Simulation summary

tetragonal ordered LaAg2In0.5Ga1.5 (P-4m2) was studied in r²SCAN, where its V_zz(La) equals 5.31 ×10²¹ V/m², its EFG asymmetry parameter η at the La site equals 0.19, its absolute value of the nuclear quadrupole coupling constant of lanthanum equals 26.5 MHz, its highest pure quadrupole resonance frequency of lanthanum equals 5.65 MHz, its V_zz(In) equals -9.34 ×10²¹ V/m² and its EFG asymmetry parameter η at the In site equals 0.00.

Within r²SCAN, tetragonal CaSc2Mg3 (P4/mmm) is found to have a V_zz(Ca) of -1.24 ×10²¹ V/m², an EFG asymmetry parameter η at the Ca site of 0.00, an absolute value of the nuclear quadrupole coupling constant of calcium of 1.22 MHz, a highest pure quadrupole resonance frequency of calcium of 0.262 MHz, a V_zz(Sc) of 1.06 ×10²¹ V/m² and an EFG asymmetry parameter η at the Sc site of 0.00.

Within r²SCAN+U, triclinic MnCrWO6 (P-1) is found to have a V_zz(Cr) of -1.29 ×10²¹ V/m², an EFG asymmetry parameter η at the Cr site of 0.47, an absolute value of the nuclear quadrupole coupling constant of chromium of 4.68 MHz, a highest pure quadrupole resonance frequency of chromium of 2.42 MHz, a V_zz(W) of 11.0 ×10²¹ V/m² and an EFG asymmetry parameter η at the W site of 0.50.

YTa(PO4)2(SO4) (Cc) was studied in r²SCAN, where its V_zz(S) equals -2.82 ×10²¹ V/m², its EFG asymmetry parameter η at the S site equals 0.34, its absolute value of the nuclear quadrupole coupling constant of sulfur equals 4.73 MHz and its highest pure quadrupole resonance frequency of sulfur equals 2.41 MHz.